La5CS4 (space group I4/m) / vdW-DF2 / DOS within ~0.2 eV of EF: 0.478 states/eV per atom
Ta3WMo2 (space group P4/mmm) / OFR2 / DOS within ~0.2 eV of EF: 0.727 states/eV per atom
RhPdAs, (100)-oriented film, approximately 8 Å thick, indexed in the unit cell of the ordered structure / v2-sregTM / DOS within ~0.2 eV of EF: 0.535 states/eV per atom
TiVMoCo(110) slab (space group P4mm), 6.4 Å slab / r²SCAN / DOS within ~0.2 eV of EF: 1.176 states/eV per atom
V8Cr(100) slab (space group I4/mmm), 17.7 Å slab / HSE / DOS within ~0.2 eV of EF: 0.899 states/eV per atom
TaIr2Ga (space group I4/mmm), (100) surface, 4.0 Å film / r²SCAN / DOS within ~0.2 eV of EF: 0.844 states/eV per atom
Zr6FeCo5(010) slab (space group Cmmm), 20.0 Å slab / HSE / DOS within ~0.2 eV of EF: 0.437 states/eV per atom / near-EF spin polarization: 16.49 % / maximum local spin moment: 2.236 Bohr magnetons
Pt3GeBi5, (10-10) film, about 11 Å thick (on the ordered crystal's own axes) / r²SCAN / DOS within ~0.2 eV of EF: 0.447 states/eV per atom
Nb8Ir (space group Fmmm) / LDA / DOS within ~0.2 eV of EF: 0.842 states/eV per atom
TaMoFe4, (10-10) film, about 8 Å thick, with Co for the outermost Fe / r²SCAN (remark: doubtful) / DOS within ~0.2 eV of EF: 1.008 states/eV per atom / near-EF spin polarization: -3.38 % / maximum local spin moment: 2.582 Bohr magnetons
ZrTaC2(010) slab (space group Pmmn), 6.8 Å slab / r2SCAN+rVV10 / DOS within ~0.2 eV of EF: 0.283 states/eV per atom
HfTaAu(100) slab (space group P4/nmm), 6.9 Å slab / optB88-vdW / DOS within ~0.2 eV of EF: 1.108 states/eV per atom
CaFe2Si2 (space group I4/mmm), (101) surface, 7.2 Å film / LDA / DOS within ~0.2 eV of EF: 0.860 states/eV per atom / near-EF spin polarization: -20.19 % / maximum local spin moment: 1.745 Bohr magnetons
TiV2(110) slab (space group I4/mmm), 10.7 Å slab / HSE / DOS within ~0.2 eV of EF: 0.867 states/eV per atom
HfZrTa2Si2(100) slab (space group I4mm), 3.8 Å slab / r²SCAN / DOS within ~0.2 eV of EF: 1.264 states/eV per atom
ScHfIrPd (space group F-43m), (110) surface, 4.6 Å film / MVS / DOS within ~0.2 eV of EF: 0.724 states/eV per atom
Ti5Ge(100) slab (space group Cmmm), 5.8 Å slab / HSE / DOS within ~0.2 eV of EF: 0.622 states/eV per atom
Nb4C2SiGe (space group P-6m2) / GGA-PBEsol / DOS within ~0.2 eV of EF: 0.388 states/eV per atom / G_Hill: 105.2 GPa / modulus of elasticity (Hill average): 270.9 GPa / elastic modulus C11: 308.1 GPa / elastic modulus C12: 138.1 GPa / elastic modulus C13: 181.1 GPa
Pd2Ni2Zn3 (space group R-3m) / r²SCAN / DOS within ~0.2 eV of EF: 0.488 states/eV per atom
RuCoNi2 (space group R-3m) / GGA-PBEsol / DOS within ~0.2 eV of EF: 1.351 states/eV per atom / average Fermi velocity: 2.860 10⁵ m/s / near-EF spin polarization: -34.21 % / G_Hill: 120.8 GPa / modulus of elasticity (Hill average): 312.8 GPa / elastic modulus C11: 448.7 GPa
CsCl-type GdCu(110) slab, 9.7 Å slab / HSEsol / DOS within ~0.2 eV of EF: 0.635 states/eV per atom / near-EF spin polarization: 7.66 % / maximum local spin moment: 7.237 Bohr magnetons
BiTeS2O (space group P4/nmm), (101) surface, 11.3 Å film / r2SCAN+rVV10 (remark: doubtful) / DOS within ~0.2 eV of EF: 0.212 states/eV per atom
MgRu2Sn2 (space group P4/mbm) / GGA-PBEsol / DOS within ~0.2 eV of EF: 0.389 states/eV per atom / G_Hill: 53.56 GPa / modulus of elasticity (Hill average): 143.4 GPa / elastic modulus C11: 194.9 GPa / elastic modulus C12: 144.8 GPa / elastic modulus C13: 101.0 GPa
Bi3S4 (space group R-3m) / LDA / DOS within ~0.2 eV of EF: 0.335 states/eV per atom